| formula | symmetry | system | functional | remark | result | experiment |
|---|---|---|---|---|---|---|
| AlCuNi₂ | P2/m | - | DFT (r2SCAN) | doubtful | mean carrier speed at the Fermi energy 3.322 10⁵ m/s | - |
| MgCdCu3Sn | P63mc | - | MS0 | - | enthalpy of formation -0.11 eV per atom | - |
| NiGeO₃ | R3̄ | R3̄-type order, 62% pairs of dissimilar atoms | r²SCAN+rVV10 | not the ground state; doubtful: it includes the strain energy of another functional's geometry | enthalpy of formation -1.47 eV per atom | - |
| LuAuO2 | R-3m | - | DFT-PBEsol | - | c13 110.0 GPa; c33 324.1 GPa; c44 10.34 GPa; Poisson's ratio (Hill) 0.390 | - |
| ZrPt₈ | I4/mmm | - | DFT (r2SCAN) | - | K0 254 GPa | - |
| MnP-type MoAs | Pnma | +1% biaxial strain in the (001) plane | DFT (r2SCAN) | - | lattice parameter a 6.099 angstrom; unit-cell parameter b 3.414 angstrom; c lattice constant 6.318 angstrom; ρ 8.628 g/cm³; mean nearest-neighbor separation 2.544 angstrom; shortest bond length from Mo to its first coordination sphere 2.544 angstrom | - |
| Ir₆FeW | P4/mmm | - | HISS | - | cell volume per atom 13.9 Å³/atom | - |
| ZnAl2SnN4 | Pm | - | DFT-PBEsol | without LO-TO splitting | highest-frequency Γ mode without LO–TO splitting 722 1/cm | - |
| Hg₂U | P6/mmm | +3.6% biaxial (0001) strain at constant perpendicular cell length | DFT (r2SCAN) | - | density of states within about 0.2 eV of the Fermi energy 0.924 states/eV per atom; mean carrier speed at the Fermi energy 3.394 10⁵ m/s; spin polarization around the Fermi energy 33.62 %; maximum spin magnetic moment on a single atom 2.749 Bohr magnetons; total energy per atom referenced to zero strain 59.72 meV/atom; mean in-plane stress σ∥ (positive = tensile) 6.075 GPa | - |
| V₂Nb₂CN₃ | Cmmm | - | DFT-PBEsol | - | density of states within about 0.2 eV of the Fermi energy 0.576 states/eV per atom | - |
| SrCu2O2 | I41/amd | +1.5% biaxial strain in the (110) plane, other dimensions held | PET-OMAD-S (machine-learned potential) | - | total energy per atom referenced to zero strain 4.092 meV/atom; mean in-plane stress σ∥ (positive = tensile) 2.960 GPa | - |
| Cu₂EuBaSe₂F₂ | P4mm | +2% biaxial (001) strain at constant perpendicular cell length | DFT (r2SCAN) | - | maximum spin magnetic moment on a single atom 6.574 Bohr magnetons | - |
| InCu₇ | Fm3̄m | - | PET-OMat-S (machine-learned potential) | - | cell volume per atom 13.1 Å³/atom | - |
| cadmium aluminate | Imma | - | DFT (r2SCAN) | - | CBM effective mass 0.32 m_0 | - |
| RbIF₆ | R3̄m | - | PET-MAD-S 1.6 (machine-learned potential) | - | K0 18 GPa | - |
| Ga₃Ir₂Mg₂ | C2/m | - | DFT (r2SCAN) | - | density of states within about 0.2 eV of the Fermi energy 0.356 states/eV per atom | - |
| IrZrSb | P6̄2m | - | PET-MAD-S 1.6 (machine-learned potential) | without LO-TO splitting | highest-frequency Γ mode without LO–TO splitting 223 1/cm | - |
| Cd3Zn2S5 | I-4m2 | - | MS-PBEl | - | enthalpy of formation -0.63 eV per atom | - |
| Cr₂GdGe₂ | I4/mmm | - | DFT-PBEsol | without LO-TO splitting | highest-frequency Γ mode without LO–TO splitting 290 1/cm | - |
| Co2Pt2NiAl | C2/m | - | EAM (force field) | - | Hill-averaged shear modulus GH 53.25 GPa; Hill-averaged Young's modulus 145.6 GPa; Poisson's ratio (Hill) 0.367; longitudinal wave speed cL in a polycrystal 4.468 km/s; aggregate shear-wave velocity VS 2.046 km/s; elastic Debye temperature θD 292.6 K | - |
| Ni₃Mg₂Si Laves phase | - | - | DFT-PBEsol | - | cell volume per atom 12.9 Å³/atom | - |
| alpha-YSF | P4/nmm | - | hybrid DFT (HSE06) | - | calculated VBM–CBM gap 2.16 eV | - |
| PbCd₂ | Fm3̄m | - | WC+SOC | - | density of states within about 0.2 eV of the Fermi energy 0.299 states/eV per atom; mean carrier speed at the Fermi energy 8.755 10⁵ m/s | - |
| NiHgC6N6 | Fm-3m | - | hybrid DFT (HSE06) | without LO-TO splitting | highest-frequency Γ mode without LO–TO splitting 2377 1/cm | - |
| lanthanum(III) telluride | Fddd | - | PET-OMat-S (machine-learned potential) | - | enthalpy of formation -1.56 eV per atom | La2Te3 (I-43d): formation enthalpy -187.5 kcal/mol, or -1.626 eV/atom (298 K) |
| Mn₂VGe | P4/mmm | biaxial ε∥ = +2.4%, (100) plane | PBEsol+DMFT | - | calculated VBM–CBM gap 0.00 eV | - |
| Pd5NiGe4 | Pm | - | DFT (r2SCAN) | - | cell volume per atom 15.6 Å³/atom | - |
| AlInTi₂ | P4/mmm | - | hybrid DFT (HSE06) | without LO-TO splitting | highest-frequency Γ mode without LO–TO splitting 317 1/cm | - |
| AuCd-type PtMo | - | - | hybrid DFT (HSE06) | - | density of states within about 0.2 eV of the Fermi energy 0.401 states/eV per atom; mean carrier speed at the Fermi energy 5.773 10⁵ m/s | - |
| Ni₂SrBa₃P₂O₁₂ | P4̄m2 | - | AM05 | - | calculated VBM–CBM gap 0.00 eV | - |
| CdLa2MnO6 | R3 | R3 order with 71% unlike pairs | r²SCAN+rVV10 | doubtful: it includes the strain energy of another functional's geometry | configurational energy (R3̄ ordering taken as zero) 158.2 meV/atom | - |
| Mo₅Ge₃ | I4/mcm | -0.75% uniaxial deformation along [110] | DFT (r2SCAN) | - | cell volume per atom 15.0 Å³/atom | - |